Calculated properties

Crystal	System	Method	Remark	Result
NaCl-type Al0.75Sc0.25N with Hf on 18.8% of cation sites, compensated by 6.25% cation-site vacancies	fully relaxed, single Al24Sc12Hf9N48 SQS	HSE06 on r2SCAN+rVV10 geometries	this method missed its lab check	calculated band gap (counting any defect levels) 1.79 eV
layered-hexagonal ZnO with zero layer buckling imposed	σ = 0	HSE06 on r2SCAN+rVV10 geometries	this method missed its lab check	calculated band gap 2.76 eV
AlN (wurtzite), Zn content 4.17% and Ta content 2.08% of cation sites	fully relaxed, single Al45Zn2TaN48 SQS	HSE06 hybrid DFT	this method missed its lab check	calculated band gap (counting any defect levels) 4.23 eV
TiO2:Mg,Ta (rutile, 1 Mg_Ti + 2 Ta_Ti in 16 f.u.)	most stable of the configurations tested, unstressed, monoclinic Cm	DFT (PBEsol)	not checked against measurements; the rutile cell can't hold a distortion that may lower it	calculated band gap 1.91 eV